Simulation summary

DFT-PBEsol run on Al substituting for Rh at the Σ3 (111)[11̄0] symmetric tilt grain boundary in RhAl with the CsCl structure, interface area per antisite atom A = 0.61 nm² (remark: not checked against measurements; the antisite atom relaxes over 1 Å off that site) finished: energy change on moving the solute from a substitutional site in bulk RhAl to the most stable segregation site = -1.84 eV